Computed values

| Compound | Method | Remark | Result |
|---|---|---|---|
| c-BN(110) on a fcc Pt(100) substrate | r2SCAN+rVV10 | this method missed its lab check | film material's bulk k-value (static, out-of-plane) 6.94; optical dielectric constant of the film's bulk crystal along the film normal 4.47 |
| tetragonal Mo2B(101) on an orthorhombic AlGaN2(100) [wurtzite (11-20)] substrate | r2SCAN+rVV10 | this method failed a lab check: work of separation | work of separation W_sep 2.77 J m-2 |
| amorphous AlLaO3 on Ga2AsSb | r2SCAN with hybrid band edges | a learned potential made the glass; this method failed its lab check | band offset CBM(AlLaO3) − CBM(Ga2AsSb) 2.768 eV; band offset VBM(Ga2AsSb) − VBM(AlLaO3) 2.972 eV |
| R3m Sb2TeSe2(0001) on R3c BaB2O4(11-20) | r2SCAN+rVV10 with HSE06 band edges | - | band offset VBM(Sb2TeSe2) − VBM(BaB2O4) 2.22 eV; band offset CBM(Sb2TeSe2) − CBM(BaB2O4) -4.00 eV |
| InSe(0001) (P63/mmc) with a rock-salt LiH(100) overlayer | r2SCAN+rVV10 with HSE06 band edges | - | band offset VBM(LiH) − VBM(InSe) 0.49 eV; band offset CBM(LiH) − CBM(InSe) 3.34 eV |
| Fm-3m TiC(100) on P-3m1 ZrS2(0001) | r2SCAN+rVV10 with HSE06 band edges | this method failed a lab check: a barrier's change between two metals on one substrate | n-type Schottky barrier height 0.23 eV; p-type Schottky barrier height 1.44 eV |
| I4/mmm K2MgH4(001) on P-4m2 InGaAs2(100) [zincblende (110)] | r2SCAN+rVV10 with HSE06 band edges | - | band offset VBM(K2MgH4) − VBM(InGaAs2) -2.15 eV; band offset CBM(K2MgH4) − CBM(InGaAs2) 1.90 eV |
| WIr3 on CdTe(001) | r2SCAN with HSE06 band edges | this method failed its lab check | n-type Schottky barrier height 0.78 eV; p-type Schottky barrier height 0.47 eV |
| cubic BaNbO3(100) contact to tetragonal Cu2ZnSiTe4(001) | r2SCAN+rVV10 with HSE06 band edges | this method failed a lab check: a barrier's change between two metals on one substrate | n-type Schottky barrier height -0.01 eV; p-type Schottky barrier height 0.89 eV |
| Ru3Zr/a-Al2O3 gate stack | r2SCAN with HSE06 band edges | a learned potential made the glass; doubtful | p-type Schottky barrier height 4.179 eV |
| hexagonal Ta3AlC2(0001) on a X1-La2SiO5(010) substrate | r2SCAN+rVV10 | - | closest atomic contact across the interface 2.09 Å; interface dipole potential 2.35 eV |
| P63/mmc Zr(0001) on Pmc21 InGaN2(010) [wurtzite (10-10)] | r2SCAN+rVV10 with HSE06 band edges | this method failed a lab check: a barrier's change between two metals on one substrate | n-type Schottky barrier height 0.14 eV; p-type Schottky barrier height 1.46 eV |
| Amm2 La4O4Se3(100) on Fm-3m LiI(100) | r2SCAN+rVV10 | - | work of separation W_sep 0.56 J m-2; closest atomic contact across the interface 1.86 Å; interface dipole potential -0.32 eV |
| CaZrO3/La0.5Bi0.5ScO3 on La0.5Bi0.5ScO3(001) | a dielectric-dependent hybrid + spin-orbit coupling | this method failed a lab check: barrier for electrons | band offset CBM(La0.5Bi0.5ScO3) − CBM(CaZrO3) -0.991 eV |
| chalcopyrite CuAlTe2(110) on a cubic InP(110) substrate | r2SCAN+rVV10 | - | ideal work of separation 1.37 J m-2; minimum atom–atom separation across the interface 2.22 Å; interface dipole energy 0.08 eV |
| P63/mmc Zr(0001) on Pnma GeS(100) | r2SCAN+rVV10 | this method failed a lab check: work of separation | work of separation W_sep 2.91 J m-2 |